Calculated properties

r²SCAN+rVV10//rev-vdW-DF2 predicts that the reaction RhCl(PF3)2* → RhCl(PF3)* + PF3* on Rh(111) precovered with 7.6 CO per nm² (1.57 nm² cell) (remark: the same calculation in rev-vdW-DF2 missed its lab check on clean surfaces' barriers; the barrier may be too high, as the path starts above the reactants' lowest state; an earlier saddle may be higher; the slab's lower magnetic state isn't used) has an activation barrier from the adsorbed reactant of 0.33 eV, an energy of the transition state relative to the gas-phase reactant of -2.80 eV and an energy of the transition state less that on the clean surface, both relative to the gas of 0.87 eV.